Computed values

Task: estimate the DFT-PBEsol result for the perovskite modification of KTaO$_3$ ((110) film at 0% biaxial strain, space group Pm-3m, pseudocubic axes a ≤ b, single domain at 0 K and fixed strain) (remark: the same calculation in r2SCAN+rVV10 missed its lab check; the soft mode is very sensitive to the pseudopotentials).
Answer: permittivity between fields of ±1 MV/cm (normal to the film) 170, polarization induced by 1 MV/cm (normal to the film) 14.99 μC/cm² and energy density stored at 1 MV/cm (normal to the film) 5.60 J/cm³

Task: estimate the DFT-PBEsol result for (La, Li) co-doped SrHfO$_3$ perovskite (1 La and 1 Li on Sr sites per 8 f.u.) (lowest-energy configuration found, zero stress, space group Pm, pseudocubic axes a ≤ b ≤ c, single-domain response at 0 K and constant strain) (remark: not checked against measurements).
Answer: permittivity between fields of ±1 MV/cm (along a) 35.1, polarization induced by 1 MV/cm (along a, in the stiffer sense) 3.01 μC/cm², energy density stored at 1 MV/cm (along a, in the stiffer sense) 1.50 J/cm³, polarization induced by 1 MV/cm (along a, in the softer sense) 3.03 μC/cm² and energy density stored at 1 MV/cm (along a, in the softer sense) 1.52 J/cm³

Q: What does DFT-PBEsol give for a perovskite superlattice with BaTiO$_3$ and BaZrO$_3$ layered parallel to the (110) plane (3 and 1 cation planes in turn, stress-free, space group Pmm2, pseudocubic axes a ≤ b, single domain at 0 K and fixed strain) (remark: the same calculation in r2SCAN+rVV10 missed its lab check; the cell is polar, so this may be a frozen ferroelectric's response)?
A: The permittivity between fields of ±1 MV/cm (normal to the layers) is 132, the polarization induced by 1 MV/cm (normal to the layers) is 11.56 μC/cm² and the energy density stored at 1 MV/cm (normal to the layers) is 5.21 J/cm³.

Task: estimate the DFT-PBEsol result for perovskite LaLuO3 ((110) film at +2% biaxial strain, space group Pnma, pseudocubic axes a ≤ b, single domain at 0 K and fixed strain) (remark: not checked against measurements).
Answer: permittivity between fields of ±1 MV/cm (normal to the film) 29.9, polarization induced by 1 MV/cm (normal to the film) 2.56 μC/cm² and energy density stored at 1 MV/cm (normal to the film) 1.29 J/cm³

Q: What does r2SCAN+rVV10 with PBEsol's Born charges and ε∞ give for the layered Ruddlesden-Popper perovskite Ba$_4$Ti$_3$O$_{10}$ ((001) film at +2% biaxial strain, space group Fmm2, the ideal Ruddlesden-Popper cell's axes a ≤ b, single domain at 0 K and fixed strain) (remark: this method missed its lab check)?
A: The permittivity between fields of ±1 MV/cm (normal to the film) is 28.7, the polarization induced by 1 MV/cm (normal to the film) is 2.46 μC/cm² and the energy density stored at 1 MV/cm (normal to the film) is 1.23 J/cm³.

Q: What does DFT (LDA) give for a rutile TiO$_2$ supercell (16 formula units) with 1 Sc and 1 P substituting for Ti atoms (lowest arrangement found, stress-free, space group Fmmm, the ideal rutile cell's axes a ≤ b, single domain at 0 K and fixed strain) (remark: the same calculation in r2SCAN+rVV10 missed its lab check; functionals disagree on whether it's polar; undoped rutile TiO2 comes out much too soft)?
A: The permittivity between fields of ±1 MV/cm (along c) is 213, the polarization induced by 1 MV/cm (along c) is 18.79 μC/cm² and the energy density stored at 1 MV/cm (along c) is 7.78 J/cm³.